Compound; Space group; System; Method; Result; expt.
Si4Ge3C; P-43m; P substituting for Ge, 1 in 24; LDA; "lattice constant a 5.187 Å; mean distance from the doped site to its 4 nearest neighbours 2.308 Å; change in volume per atom -0.381 %"; -
NiSi; Pmmn, orthorhombic; platinum incorporated on the nickel sublattice (Pt(Ni)), 1-in-16 replacement; r2SCAN; "lattice constant a 3.147 Å; lattice constant b 3.147 Å; lattice constant c 4.680 Å; mean distance from the doped site to its 10 nearest neighbours 2.555 Å; change in volume per atom 2.461 %"; -
CdZn4Se5; R3m, rhombohedral; arsenic incorporated on the selenium sublattice (As(Se)) (site 2 of 5), 6.67% As-doped; PBE; "lattice constant a 4.113 Å; lattice constant c 50.62 Å; mean distance from the doped site to its 4 nearest neighbours 2.435 Å; change in volume per atom -0.191 %"; -
α-LiFeO2-type LiInO2; -; zinc incorporated on the indium sublattice (Zn(In)), 1-in-8 replacement; PBE; "lattice constant a 4.356 Å; lattice constant c 9.424 Å; mean distance from the doped site to its 6 nearest neighbours 2.111 Å; change in volume per atom -1.837 %"; -
Mg6ZnO7; R-3m, rhombohedral; nitrogen incorporated on the oxygen sublattice (N(O)) (site 3 of 4), 14.3% N-doped; PBE; "lattice constant a 3.011 Å; lattice constant c 52.61 Å; mean distance from the doped site to its 6 nearest neighbours 2.220 Å; change in volume per atom 1.755 %"; -
ScTaO4; Pc, monoclinic; -; PBEsol; "lattice constant a 5.011 Å; lattice constant b 5.074 Å; lattice constant c 5.140 Å; density 7.464 g/cm³; mean distance to the nearest neighbour 1.998 Å; β of the conventional cell 99.27 °"; -
hexagonal WSi2; P6222; -; PBEsol; "lattice constant a 4.576 Å; lattice constant c 6.603 Å; density 9.985 g/cm³; mean distance to the nearest neighbour 2.561 Å; shortest distance between two atoms 2.555 Å"; a = 4.614, c = 6.414 Å (hexagonal), density 10.12 g/cm³ (CrSi2 type (C40), X-ray density)
Sc3LaN; Pm-3m, cubic; -; LDA; lattice constant a 4.538 Å; -
NiGa2O4; R3m, rhombohedral; iron incorporated on the nickel sublattice (Fe(Ni)) (4-fold site), 1-in-4 replacement; PBE; "lattice constant a 5.962 Å; lattice constant c 14.55 Å; mean distance from the doped site to its 4 nearest neighbours 1.950 Å; change in volume per atom 0.541 %"; -
HfTa2C3; Immm, orthorhombic; boron incorporated on the carbon sublattice (B(C)) (site 1 of 2), -1.5% equibiaxial strain in (001) ∥ cubic {110}, replacing 1 in every 15; LDA; "lattice constant a 3.104 Å; lattice constant b 4.395 Å; lattice constant c 9.578 Å; mean distance from the doped site to its 6 nearest neighbours 2.238 Å; change in volume per atom 0.293 %"; -
3C-SiC; F-43m, cubic; gallium incorporated on the silicon sublattice (Ga(Si)), 1-in-16 replacement; PBEsol; "lattice constant a 4.376 Å; mean distance from the doped site to its 4 nearest neighbours 1.997 Å; change in volume per atom 1.155 %"; -
WMo; Cmmm, orthorhombic; -; PBEsol; "lattice constant a 3.146 Å; lattice constant b 4.443 Å; lattice constant c 13.32 Å; density 14.97 g/cm³; mean distance to the nearest neighbour 2.715 Å; shortest distance between two atoms 2.710 Å"; -
HgZnTe2; R3m, rhombohedral; -; PBEsol; "lattice constant a 4.448 Å; lattice constant c 43.74 Å"; -
Ti2CdPb; Pmmm, orthorhombic; magnesium incorporated on the cadmium sublattice (Mg(Cd)), 1-in-8 replacement; PBE; "lattice constant a 3.079 Å; lattice constant b 4.252 Å; lattice constant c 6.071 Å; mean distance from the doped site to its 12 nearest neighbours 3.017 Å; change in volume per atom -0.034 %"; -
Ga5P2AsSb2; R3m; -; PBEsol; "lattice constant a 4.070 Å; lattice constant c 49.94 Å"; -
SrCaZn4P4; P-1, triclinic; -; r2SCAN; "lattice constant a 4.048 Å; lattice constant b 7.009 Å; lattice constant c 8.055 Å"; -